First-principles data

Task: estimate the r2SCAN+rVV10 result for monoclinic CrSbTe4 in C2/m, monoclinic.
Answer: states at the Fermi level 0.50 per eV per atom

Q: What does r²SCAN give for cubic ScHfRu2 in Fm-3m, cubic?
A: The formation energy is -0.8 eV per atom.

Q: What does HSE06 give for monoclinic CsNpBr6 in C2/c, monoclinic?
A: The calculated least direct gap is 1.77 eV.

Task: estimate the r²SCAN result for rhombohedral Ba2Zn15Al2 in R-3m, rhombohedral.
Answer: width of hyperbolic range 0.00 eV and mean interband ε2 from 800 to 2500 nm 66

Task: estimate the r²SCAN result for cubic Y4RuCd in F-43m, cubic.
Answer: interband ε2 (3 eV) 13 and interband ε2 (5 eV) 4.7

Task: estimate the r²SCAN result for orthorhombic Y3RhPd2In2Sn in Amm2, orthorhombic.
Answer: states at the Fermi level 0.71 per eV per atom

Task: estimate the r²SCAN result for tetragonal Ti5FeIr4 in P4/mmm, tetragonal.
Answer: site moments (Fe) 1.71 μB

Q: What does r2SCAN+rVV10 give for tetragonal Ta9NbSeS3 in P4mm, tetragonal?
A: The shear modulus is 58.4 GPa, the Young's modulus is 148 GPa, the Poisson ratio is 0.27, the density is 12.9 g/cm³, the hydrostatic bulk modulus is 92.8 GPa and the universal anisotropy index is 1.6.

Q: What does r²SCAN give for Sm2SCl4 in C2/c?
A: The elastic constant (C11) is 71.1 GPa, the elastic constant (C12) is 35.4 GPa, the elastic constant (C13) is 42.8 GPa, the elastic constant (C22) is 75.2 GPa, the elastic constant (C23) is 46.0 GPa and the elastic constant (C33) is 92.8 GPa.

Task: estimate the r²SCAN result for antiperovskite Co3InN.
Answer: net magnetic moment 0.7 μB per atom

Task: estimate the r²SCAN result for cubic MgNi in Pm-3m, cubic.
Answer: unscreened plasma energy of free electrons 6.12 eV, lowest plasmon 14.39 eV, plasmonic quality −ε1/ε2 at 633 nm 0.73, sunlight absorbed by an opaque piece 34 %, daylight through a 10 nm film 38 % and mean interband ε2 from 800 to 2500 nm 26

Task: estimate the r²SCAN result for orthorhombic DyCoSn in Pnma, orthorhombic.
Answer: largest spin moment within a sphere without 4f moments 1.62 μB, mean spin splitting in the top 1 eV of filled states 0.045 eV, mean spin splitting in the bottom 1 eV of empty states 0.064 eV and best other order less best altermagnet 13 meV per magnetic atom